First-principles data

Q: What does HISS give for Sc2RuCu [Fm-3m]?
A: The electronic density of states near the Fermi level (within about 0.2 eV) is 0.478 states/eV per atom, the average Fermi velocity is 6.525 10⁵ m/s, the VRH shear modulus G is 52.46 GPa, the isotropic Young's modulus in the Voigt–Reuss–Hill (VRH) scheme is 138.1 GPa, the elastic tensor component C11 is 187.9 GPa and the elastic tensor component C12 is 94.33 GPa.

Task: estimate the rev-vdW-DF2 result for Si2C3 [Imm2] (at 3 GPa).
Answer: electronic density of states near the Fermi level (within about 0.2 eV) 0.169 states/eV per atom

Task: estimate the DFT-HSE06 result for Pb2NbTaO6 [P4/mmm] (at 8 GPa).
Answer: electronic density of states near the Fermi level (within about 0.2 eV) 0.270 states/eV per atom

Task: estimate the DFT-r2SCAN result for ZrAu4 [I4/m] (+2% biaxial strain in the (001) plane, other dimensions held).
Answer: electronic density of states near the Fermi level (within about 0.2 eV) 0.353 states/eV per atom, E_strained − E_unstrained 13.59 meV/atom and mean biaxial stress (tension positive) 5.690 GPa

Task: estimate the DFT-HSE06 result for Cu6Sn [R-3m].
Answer: electronic density of states near the Fermi level (within about 0.2 eV) 0.225 states/eV per atom, VRH shear modulus G 28.39 GPa, isotropic Young's modulus in the Voigt–Reuss–Hill (VRH) scheme 78.68 GPa, elastic tensor component C11 195.7 GPa, elastic tensor component C12 84.07 GPa and elastic tensor component C13 71.61 GPa

Task: estimate the DFT (LDA) result for TaNi6Cd [P4/mmm].
Answer: electronic density of states near the Fermi level (within about 0.2 eV) 0.784 states/eV per atom

Q: What does WC give for Ti4InN2S [P-6m2] (+2.4% biaxial strain in the (11-20) plane)?
A: The electronic density of states near the Fermi level (within about 0.2 eV) is 0.552 states/eV per atom.

Q: What does DFT-PBEsol give for Nb4Mo3Ru [Pmmm]?
A: The electronic density of states near the Fermi level (within about 0.2 eV) is 0.586 states/eV per atom.